americium triiodide (AmI₃) in P6₃/m
functional: PBEsol+SOC
largest local magnetic moment (spin contribution): 5.899 μ_B
maximum absolute local orbital moment: 1.287 μ_B

CaMnF₆ in R3̄
functional: WC
largest local magnetic moment (spin contribution): 2.359 μ_B

LaRh2O6 in P-31m, -1.2% biaxial strain in the (10-10) plane
functional: HSE06
largest local magnetic moment (spin contribution): 0.787 μ_B

triuranium octoxide (U₃O₈) in Cmmm, +2.25% biaxial (010) strain at constant perpendicular cell length
functional: HISS
largest local magnetic moment (spin contribution): 0.865 μ_B